Simulation summary

| crystal | system | theory | min. WBO(Ce–O_phosphoryl) | highest Wiberg bond order from Ce to the ligand's phosphoryl O | minimum Ce–water Wiberg bond order | greatest Ce–Ow Wiberg index among the water ligands |
|---|---|---|---|---|---|---|
| aqueous [Ce(H2P2O7)(H2O)7]⁺ | capped square antiprismatic, doublet, ligand bound by 2 phosphoryl O, protonated at phosphoryl O ×2; ligand, in any protonation state: pyrophosphate | ωB97M-V/SMD//B3LYP-D4 with no outer waters | 0.37 | 0.42 | 0.26 | 0.29 |